When Ge substituting for C (site 2 of 2) in Ti4C3O (Cmmm) (1 in 12) is calculated with r2SCAN+SOC (remark: doubtful: it includes the strain energy of another functional's geometry), the substitution energy E_sub is 4.1 eV.
We ran AM05 on Cl substituting for O (site 3 of 4) in MgZnO2 (Cmmm) (1 in 12) (remark: doubtful: it includes the strain energy of another functional's geometry) and found that its substitution energy E_sub is 5.0 eV.
When Ca substituting for Ba (site 2 of 2) in BaGaGe (P63/mmc) (1 in 12) is calculated with PET-MAD-S 1.6 (machine-learned potential), the substitution energy E_sub is 0.5 eV.
We ran vdW-DF2 on a Mn-on-Co substitution (Mn_{Co}) in tetragonal TiRhCoIn (I-4m2, no. 119) (1 in every 8 substituted) (remark: doubtful: it includes the strain energy of another functional's geometry) and found that its substitution energy E_sub is 0.4 eV.
We ran LDA on a Ta-on-Pt substitution (Ta_{Pt}) in cubic PtIn2 (Fm-3m, no. 225) (1 in every 8 substituted) (remark: doubtful: it includes the strain energy of another functional's geometry) and found that its substitution energy E_sub is 4.0 eV.
We ran PBEsol on a Ga-on-Sn substitution (Ga_{Sn}) in cubic WSnO4 (1 in every 4 substituted) and found that its substitution energy E_sub is 1.1 eV.
When a Br-on-Se substitution (Br_{Se}) (next to 2 Hf and 1 Ti) in monoclinic Hf3TiS5Se3 (Cm, no. 8) (1 in every 9 substituted) is calculated with r2SCAN+D3(BJ), the substitution energy E_sub is -0.6 eV.
When a Ti-on-Nb substitution (Ti_{Nb}) in rhombohedral lithium niobite (R3m, no. 160) (1 in every 13 substituted) is calculated with PBEsol, the substitution energy E_sub is -0.6 eV.
We ran SevenNet-0 (machine-learned potential) on a W-on-Cr substitution (W_{Cr}) in tetragonal CrMnRh4Al2 (P4/mmm, no. 123) (1 in every 4 substituted) and found that its substitution energy E_sub is 0.2 eV.
We ran HSE06 on S substituting for O (site 2 of 2) in LiC2HO2 (P-1) (1 in 16) (remark: doubtful: the cell isn't fully relaxed) and found that its substitution energy E_sub is 3.0 eV.
We ran AM05 on a Hg-on-Cu substitution (Hg_{Cu}) in tetragonal BaCu2O2 (I4_1/amd, no. 141) (1 in every 12 substituted) (remark: doubtful: it includes the strain energy of another functional's geometry) and found that its substitution energy E_sub is 0.9 eV.
When a Co-on-Ni substitution (Co_{Ni}) (4-fold site) in monoclinic CaLa2Ni4Ga2 (C2/m, no. 12) (1 in every 12 substituted) is calculated with MACE-MPA-0 (machine-learned potential), the substitution energy E_sub is 0.4 eV.
We ran PET-OMat-S (machine-learned potential) on a Pb-on-Al substitution (Pb_{Al}) in tetragonal Ti2Pd9Al (P4/mmm, no. 123) (1 in every 4 substituted) and found that its substitution energy E_sub is 1.6 eV.
We ran r2SCAN+SOC on a Ga-on-B substitution (Ga_{B}) in tetragonal ditungsten boride (I4/mcm, no. 140) (1 in every 8 substituted) and found that its substitution energy E_sub is 2.3 eV.
We ran r2SCAN on an Ag-on-Zn substitution (Ag_{Zn}) (next to 4 Al and 8 Zn) in tetragonal Zn3Al (P4/mmm, no. 123) (1 in every 24 substituted) (remark: doubtful) and found that its substitution energy E_sub is -0.1 eV.
We ran HSE06 on a Zn-on-Sb substitution (Zn_{Sb}) (3-fold site) in monoclinic Sb2AsS2 (C2/m, no. 12) (1 in every 12 substituted) (remark: doubtful: it includes the strain energy of another functional's geometry) and found that its substitution energy E_sub is 0.7 eV.